Q: What does DFT-HSE06 give for Mg2MnSc3S8 (C2/m, no. 12)?
A: The calculated direct gap E_g^dir is 1.05 eV.

Task: estimate the DFT-HSE06 result for C6H21Cl3N2 (P2_1, no. 4).
Answer: calculated direct gap E_g^dir 7.05 eV and calculated band gap including spin-orbit coupling 6.99 eV

Q: What does r2SCAN+rVV10 give for Li3NdHo2Te6 (C2/m, no. 12) (remark: 4f levels left out)?
A: The calculated direct gap E_g^dir is 1.81 eV, the calculated band gap including spin-orbit coupling is 0.88 eV and the calculated E_g^dir (with SOC) is 1.70 eV.

Task: estimate the DFT-HSE06 result for Ca2RhTiO6 (P2_1/c, no. 14).
Answer: calculated direct gap E_g^dir 1.42 eV